r²SCAN run on Na3Tb(BO3)2 in P212121 finished: volume = 12.3 Å³/atom
r²SCAN run on FeGaN2 in I-42d finished: volume = 11.3 Å³/atom